Simulation summary

TMS-silylated amorphous SiO2 with 2.1 O-SiMe3 and 2.1 OH per nm², surface C atom (bonded to 3 H, and to C of the adsorbate; 1.7 Å above the adsorbate-free surface's top heavy atom) beside reacted butanal (turned into C5H11O (with CH3 from the slab, on Si)), areal coverage of 0.69 per square nanometer by r²SCAN+rVV10 (remark: one small patch, and a learned potential made the glass; the surface is metastable, as it has a lower form; other products may be lower) => bond length C-H 1.09 Å, bond length C-C (to the adsorbate) 1.52 Å